Compound	Symmetry	Case	Method	Remark	Result
4H-SiC	-	interstitial nitrogen atom neighboring sulfur on the carbon site (Nᵢ–S_C), C(h) site, total magnetization 0 μ_B (q = +1) and 1 μ_B (q = 0), metastable structure at q = 0	HISS	one charge is never the lowest (negative U)	mass-weighted structural difference ΔQ = (Σ m_i ΔR_i²)^½ between charge states +1 and 0 1.33 amu^½ Å; maximum atomic displacement between charge states +1 and 0 0.21 Å
β-Si₃N₄	P6₃/m	nitrogen vacancy neighboring oxygen on the nitrogen site (VN–ON), at N sites with 3 Si neighbors (average 1.73 Å) and 3 Si neighbors (average 1.74 Å), spin moment 0 μB in the +2 charge state and 1 μB in the +1 charge state, with the +2 charge state in a metastable structure	r²SCAN	one charge is never the lowest (negative U); the pair isn't bound at some charges	mass-weighted structural difference ΔQ = (Σ m_i ΔR_i²)^½ between charge states +2 and +1 3.24 amu^½ Å; maximum atomic displacement between charge states +2 and +1 0.45 Å
zinc-blende GaAs	F-43m	arsenic vacancy neighboring silicon on the arsenic site (VAs–SiAs), M_tot = 0 μ_B at q = 0, M_tot = 1 μ_B at q = -1	r²SCAN	one charge is never the lowest (negative U)	mass-weighted structural difference ΔQ = (Σ m_i ΔR_i²)^½ between charge states 0 and -1 5.42 amu^½ Å; maximum atomic displacement between charge states 0 and -1 0.59 Å
α-Al₂O₃	R-3c	interstitial platinum atom (Ptᵢ), M_tot = 1 μ_B at q = +1, M_tot = 0 μ_B at q = 0	r²SCAN	-	mass-weighted structural difference ΔQ = (Σ m_i ΔR_i²)^½ between charge states +1 and 0 11.34 amu^½ Å; maximum atomic displacement between charge states +1 and 0 0.71 Å
cubic Y2O3	Ia-3	Sb on Y's site, on the Y site with 6 O neighbours at a mean 2.28 Å, net spin 0 μB at charge 0 and 1 μB at charge -1, in a metastable form at charge 0	DD-r2SCAN	one charge is never the lowest (negative U)	mass-weighted structural difference ΔQ = (Σ m_i ΔR_i²)^½ between charge states 0 and -1 6.26 amu^½ Å; maximum atomic displacement between charge states 0 and -1 0.74 Å
MgO (magnesium oxide)	Fm-3m	gold on the magnesium site (AuMg), M_tot = 2 μ_B at q = +1, M_tot = 1 μ_B at q = 0	r²SCAN	the spin is unsure	mass-weighted structural difference ΔQ = (Σ m_i ΔR_i²)^½ between charge states +1 and 0 1.47 amu^½ Å; maximum atomic displacement between charge states +1 and 0 0.18 Å
wurtzite AlN	P6₃mc	platinum on the aluminum site (PtAl), M_tot = 2 μ_B at q = -1, M_tot = 1 μ_B at q = -2	r²SCAN	-	mass-weighted structural difference ΔQ = (Σ m_i ΔR_i²)^½ between charge states -1 and -2 4.65 amu^½ Å; maximum atomic displacement between charge states -1 and -2 0.31 Å
InGaZnO₄ (indium gallium zinc oxide)	P2/m	interstitial hydrogen atom neighboring an indium vacancy (Hᵢ–V_In), cation-ordered structure, In site coordinated by 6 O, average distance 2.19 Å, total magnetic moment 2 μB for q = +2 and 1 μB for q = +1	DD-r2SCAN	the same atoms are lower as another defect	mass-weighted structural difference ΔQ = (Σ m_i ΔR_i²)^½ between charge states +2 and +1 8.89 amu^½ Å; maximum atomic displacement between charge states +2 and +1 1.46 Å